DFT results

Q: What does HSE06-D3(BJ)//r²SCAN+rVV10 give for the ligand transfer O* + CH3COCl → O-CO(CH3)* + Cl*, which hands Cl to a top Mg atom (originally bonded to 5 O) on clean (100) surface of MgO (1.41 nm² surface cell) (remark: not checked against measurements)?
A: The intrinsic barrier from the adsorbed state is 0.20 eV, the ETS relative to the separated reactants is -0.43 eV, the barrier height for the reverse reaction is 1.20 eV and the effective barrier, defined as the largest rise from any state to a later state is 0.20 eV.

Q: What does r²SCAN+rVV10 give for the etch step (*Ge)(*GeH)2Ge(NH2) + HCl(g) → (*Ge)(*GeH)GeCl(NH2) + *GeH2 (HCl breaking the Ge-Ge chain bond) on Ge(110), with one H on each top Ge atom (1.36 nm² cell) (remark: this method missed its lab check on barriers; a higher saddle may lie on the way; a proton is already shared or passed in the adsorbed state)?
A: The ΔE‡ relative to the adsorbed reactants is 2.01 eV.

Q: What does r²SCAN+rVV10 give for the etch step (*O)3Si(OCH3) + H2O(g) → (*O)3Si(OH) + CH3OH(g) (H2O replacing OCH3) on (101) face of α-cristobalite SiO2 carrying 4.9 OCH3 per nm² (1.63 nm² surface cell) (remark: this method missed its lab check on barriers)?
A: The ΔE‡ relative to the adsorbed reactants is 1.48 eV, the ETS (relative to separated reactants) is 1.00 eV and the reverse barrier from the adsorbed products is 1.28 eV.

Q: What does HSE06-D3(BJ)//r²SCAN+rVV10 with a ωB97M-V cluster correction give for the etch step ClF(g) → Cl (on the site's own Si) + F (on the site's own Si), with the surface's Si-Si (the named bond) and Si-F parted, and Si-F formed (the first reaction of ClF near the Si-Si back bond of (*Si)3SiF) on F-terminated Si(111) with one F per top-layer Si atom (1.15 nm² surface cell) (remark: r2SCAN+rVV10 missed its lab check on barriers; another bond may react more easily)?
A: The intrinsic barrier from the adsorbed state is 0.98 eV, the ETS relative to the separated reactants is 0.89 eV, the barrier height for the reverse reaction is 4.89 eV and the effective barrier, defined as the largest rise from any state to a later state is 0.98 eV.

Q: What does r²SCAN+rVV10 give for the reaction OMe* → O* + CH3* (ligand's decomposition on a metal; following MeOH → OMe* + H) on Ir(111) surface, no adsorbates or surface termination groups (1.02 nm² surface cell) (remark: not checked against measurements)?
A: The activation barrier relative to the start of the reaction pathway is 1.45 eV and the reverse activation barrier Ea(rev) is 1.70 eV.

Task: estimate the r²SCAN+rVV10 result for the reaction O-H* + TiCl4 → O-TiCl3* + HCl (first ligand exchange) on hydroxylated rutile SnO2(110) with 4.7 terminal and 4.7 bridging OH groups per nm² (1.29 nm² surface cell) (remark: this method missed its lab check on barriers; sensitive to the slab's thickness; the saddle may be that of another motion).
Answer: Ea from an intermediate 0.92 eV, TS energy vs. separated reactants -0.38 eV and Ea,rev (from an intermediate) 0.57 eV

Q: What does RPBE//r²SCAN+rVV10 give for the reaction N2H4(g) → N2H3* + H* (dissociative adsorption; N2H3 goes to the Al atom and H to the N atom) at two top atoms that face each other across a trough (bare Al and bare N) on clean (10-10)-oriented AlN surface (1.23 nm² supercell) (remark: r2SCAN+rVV10 missed its lab check on barriers)?
A: The barrier height ΔE‡ referenced to the adsorbed reactant state is 0.06 eV, the energy of the transition state with respect to the infinitely separated reactants is -1.75 eV and the reverse activation barrier Ea,r is 0.69 eV.

Task: estimate the rev-vdW-DF2//r²SCAN+rVV10 result for the reaction SiH3Cl(g) → SiH3* + Cl* (dissociative adsorption; SiH3 goes to the Ge atom and Cl to the Sn atom) at neighbouring atoms of two dimers in one row (bare Ge and bare Sn) on otherwise H-terminated Ge(001)-(2×1) (2.56 nm² surface cell) (remark: r2SCAN+rVV10 missed its lab check on barriers).
Answer: forward reaction barrier from the adsorbed state 0.60 eV, TS energy vs. separated reactants 0.19 eV, reverse activation barrier Ea(rev) 1.47 eV and energetic span of the reaction path (largest rise from any state to a later one) 0.60 eV

Q: What does HSE06-D3(BJ)//r²SCAN+rVV10 with a ωB97M-V cluster correction give for the etch step (*N)2SiF2 + HF(g) → (*N)SiF3 + *NH (HF breaking the Si-N back bond; once the site has reacted with 1 HF) on amorphous Si3N4 substrate covered with NH2 at 4.3 per nm² and NH at 4.3 per nm² (Si center, neighbors before reaction F (1.59 Å), F (1.61 Å), N (1.73 Å) and N (1.75 Å), scission of the 1.73 Å bond, 1.16 nm² cell) (remark: r2SCAN+rVV10 missed its lab check on barriers; a proton is already shared or passed in the adsorbed state; its edge-sharing tetrahedra may be unusually reactive; one patch of a glass that a learned potential made; one site of one small amorphous model; the surface is metastable, as it has a lower form)?
A: The ΔE‡ relative to the adsorbed reactants is 1.48 eV.

Task: estimate the rev-vdW-DF2//r²SCAN+rVV10 result for the reaction N-TiCl3* + NH3 + NH3 → N-TiCl2(NH2)* + NH3·HCl (co-reactant's ligand exchange; following N-H* + TiCl4 → N-TiCl3* + HCl; the grafted Ti is bonded to one N and two NH of the surface) on TiN(111) surface with every next-layer N site occupied by NH (0.93 nm² surface cell) (remark: r2SCAN+rVV10 missed its lab check on barriers; a higher saddle may lie on the way; the saddle covers only a later part of the step; the saddle covers only part of the step; the saddle may be that of another motion).
Answer: forward reaction barrier from the adsorbed state 0.64 eV, TS energy vs. separated reactants -0.60 eV and Ea,rev (from an intermediate) 0.59 eV

Task: estimate the rev-vdW-DF2//r²SCAN+rVV10 result for the reaction F* + H* → HF(g) (recombinative desorption) at an adatom and the nearest rest atom (Si-F and Ge-H) on otherwise clean Si(111)-(2×2) with adatoms (1.54 nm² surface cell) (remark: r2SCAN+rVV10 missed its lab check on barriers).
Answer: activation barrier 2.21 eV and reverse barrier from the adsorbed products 0.35 eV

Task: estimate the rev-vdW-DF2//r²SCAN+rVV10 result for the reaction OH* + NH3 → NH2* + H2O (surface group's replacement) on hydroxylated bixbyite In2O3(111) (3.4 bridging OH nm⁻²) (1.78 nm² surface cell) (remark: not checked against measurements; the barrier may be largely the molecule's release from another site).
Answer: forward reaction barrier from the adsorbed state 0.99 eV, TS energy vs. separated reactants 0.00 eV, reverse barrier from the adsorbed products 0.49 eV and overall energy barrier including desorption (largest rise from any state to a later one) 1.25 eV